DFT results

Formula	Symmetry	Case	Theory	Result
Sc2Si3	Fdd2, no. 43	(131) slab	r2SCAN	γ_surf 1.22 J m-2
VAs	Cmcm	-	r2SCAN	formation energy from the elements -0.66 eV per atom
Mg2B	P-3m1, no. 164	-	PBEsol	shear modulus 41 GPa; Young's modulus E 101 GPa
Fe2IrGa	F-43m, no. 216	-	r2SCAN	density ρ 11.97 g/cm³; decomposition energy ΔE_d (compound minus competing phases) 23 meV/atom; atomisation energy per atom 5.07 eV per atom; DOS at the Fermi level 0.63 per eV per atom
silver tungstate	Pnnm, no. 58	gap: HSE06, wavelength: 589, thickness: 500	an independent-particle absorption spectrum (r²SCAN, shifted to HSE06's gap)	computed offset of the absorption edge above E_g 0.49 eV; index of refraction at 589 nm 2.26; Δn at 589 nm 0.104
tetragonal zinc orthotitanate	-	(110) slab	r²SCAN+rVV10	γ_surf 1.28 J m-2
scandium digermanide	Cmcm, no. 63	(131) slab	r2SCAN	E_vac − E_F 4.05 eV
HfMoAl6	P4/mmm, no. 123	(112) slab	r2SCAN	γ_surf 1.58 J m-2